r²SCAN+rVV10 gives a Be atom occupying a Bi lattice site (BeBi) in rhombohedral Bi2Te3 (space group R-3m, no. 166) a Bader charge on Be for defect charge state q = -1 of 1.55 e.